Calculated properties

thermal ALD of TiSi2 on Si/Ti-terminated C54-TiSi2(131) (axes a < b < c) from TiF4, then SiH4, then H2, doses: 10 Pa for 2 s then 100 Pa for 10 s then 100 Pa for 10 s, with 5 s purges by a mean-field microkinetic model on r2SCAN+rVV10//rev-vdW-DF2 (worse than guessing on published processes) (remark: this model missed its lab check; some by-products' volatility is assumed; saturation is unsure, as dense layers rebuild the surface; no growth of TiSi2; that may be false, as this functional puts deposition too far uphill) => net Si loading per cycle at T = 100 °C 0.00 atoms/nm², net Ti loading per cycle at T = 100 °C 0.00 atoms/nm², net Si loading per cycle at T = 200 °C 0.00 atoms/nm², net Ti loading per cycle at T = 200 °C 0.00 atoms/nm², net Si loading per cycle at T = 300 °C 0.00 atoms/nm², net Ti loading per cycle at T = 300 °C 0.00 atoms/nm²